Calculated properties

formula; system; functional; remark; result
clean RuAl(110); "C atom (bonded to 3 H and N; one of 6 alike) of intact adsorbed ZrCp(NMe2)3, at a coverage of 1.00/nm²"; PBEsol ΔSCF on r2SCAN+rVV10 geometries; its lab check passed, but had no case like this; core-level C 1s binding energy (from the Fermi level, calibrated to one measured line) 285.45 eV
F_O defect in a-Ga-Zn-O (Ga/Zn = 1/5); O site initially coordinated by four Zn (1.96, 2.00, 2.02, 2.03 Å), Fermi level at the CBM, chemical potentials from ½F₂ and ½O₂; HISS; "a learned potential made the glass; not checked against measurements; one site in one model"; formation energy (charge +1) -0.11 eV
Ti-decorated Σ5 (310)[001] symmetric tilt GB in face-centred cubic Cu; Cu-site substitution, solute areal density 4.95 nm⁻²; r²SCAN; -; "shortest Ti-Cu distance 2.63 Å; Bader charge of the Ti solute 1.48 e; expansion normal to the boundary, relative to the clean one 0.15 Å"
o-Hf₀.₅Zr₀.₅O₂ (Pca2₁, polar); zero external stress, one Hf₁₆Zr₁₆O₆₄ SQS supercell, one domain, index 1 for the long axis and 3 for the polar axis, pointing along P relative to fluorite; r²SCAN; not checked against measurements; "piezoelectric constant d33 -1.7 pm/V; piezoelectric constant d31 -3.6 pm/V; piezoelectric constant d32 -2.3 pm/V; piezoelectric constant d15 -3.3 pm/V; piezoelectric constant d24 7.4 pm/V; piezoelectric constant d33,f of a clamped film (along c) -3.48 pm/V"